InBAsSb [R3m] by rev-vdW-DF2 => mean density of states in a window of roughly ±0.2 eV centred on EF 0.383 states/eV per atom, mean carrier speed at the Fermi energy 8.139 10⁵ m/s
Au2CuSn3 [Cmc21], +1% biaxial strain in the (001) plane by PBE => atomic volume 22.6 Å³/atom
LiAlF4 [Cmmm] by SevenNet-0+D3(BJ) (machine-learned potential) => atomic volume 10.0 Å³/atom
Pb2Sn2Se3S [I4/mmm], at 2 GPa by r2SCAN => lattice parameter a 5.982 Å, unit cell dimension c 11.98 Å, ρ 7.132 g/cm3, mean nearest-neighbour distance 2.964 Å, d_min(S–first shell) 2.918 Å, maximum distance from S to its first-shell neighbors 2.991 Å